{"formula": "Ge dangling bond (backed by three Si) with added H near the interface of SiO2 on relaxed Si0.75Ge0.25(001)", "case": "located in Si0.75Ge0.25, interface 2 at a distance of 0.6 Å", "xc": "r²SCAN", "remark": "one site in one model; shallow levels aren't counted; a lower structure may be missing", "stable charge from the valence band maximum to the conduction band minimum of Si0.75Ge0.25 [e]": 0.00}
{"formula": "a Si dangling bond (backed by two Ge and one O) with P in place of the Si near the interface of HfO2/SiO2 on Si0.75Ge0.25(001) strained to Si", "case": "0.4 Å into the Si0.75Ge0.25 from interface 4, the lower (001) face of Si0.75Ge0.25 against SiO2", "xc": "HISS", "remark": "one site in one model; shallow levels aren't counted", "stable charge from the valence band maximum to the conduction band minimum of Si0.75Ge0.25 [e]": 0.00}